Computed values

## Zn3S2Te (space group I-4m2)
RS-DDH results
calculated band gap: 2.16 eV

## Sr₂SeTe (space group R-3m)
DSH results
calculated band gap: 3.12 eV

## MgCd₃S₃Se (space group P3m1), at 1 GPa
HSE03 results
calculated band gap: 1.85 eV

## NaAlSnTe₄ (space group I-4)
HSE results
calculated band gap: 1.98 eV

## Rb₂V₂Br₅Cl (space group Amm2)
DFT-LDA results
remark: not the ground state
calculated band gap: 0.20 eV

## Tl₃InF₄ (space group I4mm)
LMBJ results
calculated band gap: 2.30 eV

## InBiO₂ (space group P6₃/mmc), -2.4% biaxial strain in the (11-20) plane
HSE results
calculated band gap: 0.00 eV

## SrPd2SiAs (space group I4mm), on the lattice of SrPd2SiP
HSE results
calculated band gap: 0.00 eV

## Mg₂CdZnTe₄ (space group Pmm2), +1.12% shear strain between [010] and [100]
GW (G0W0@HSE06) results
calculated band gap: 2.86 eV

## NbZr₃ (space group Pmm2)
HSE results
calculated band gap: 0.00 eV

## LiGe₂H₃O₅ (space group P1)
HSE results
calculated band gap: 3.58 eV

## Hf₂CoSn₃ (space group Cmmm)
HSE results
calculated band gap: 0.00 eV

## CoSi (space group Pnma), +2.4% biaxial strain in the (001) plane
PBEsol+DMFT results
calculated band gap: 0.00 eV

## Li₃Te (space group Pm-3m), on the lattice of Ag3Te
r²SCAN results
calculated band gap: 0.00 eV

## ScAlN₂ (space group P4/mmm), at 4.5 GPa
r²SCAN results
calculated band gap: 1.10 eV

## TiCr₂ (space group Fd-3m), +3.38% shear strain between [001] and [110]
HSE results
calculated band gap: 0.00 eV

## InGaAs₂ (space group R3m)
HISS results
calculated band gap: 0.92 eV
measured: Ga0.5In0.5As (alloy, F-43m): band gap 0.72 eV (polycrystal, 300 K, direct, n = 5e16 to 2.5e18 cm-3, photoconductivity)

## A-type Y2O3 (space group P-3m1), +0.8% biaxial strain in the (0001) plane
DD-r2SCANH results
calculated band gap: 6.72 eV
measured: unstrained Y2O3 (Ia-3): band gap 5.6 eV (approximate value)

## CoNi₃ (space group R-3m), +2.4% biaxial strain in the (0001) plane, other dimensions held
r²SCAN results
calculated band gap: 0.00 eV

## KGaSbH (space group R3m)
HSE results
calculated band gap: 1.65 eV

## ZrNiCdAl (space group P-6m2), on the lattice of ZrNiAuAl
GGA-PBEsol results
calculated band gap: 0.00 eV

## cadmium diarsenide (space group I4₁22)
DFT-LDA results
calculated band gap: 0.30 eV
measured: band gap 1.0 eV (approximate value, crystalline)

## TaMo2C3 (space group P-6m2)
HSE results
calculated band gap: 0.00 eV

## Mg₂SnSiN₄ (space group I-42m), at 15 GPa
r2SCAN-L results
calculated band gap: 2.06 eV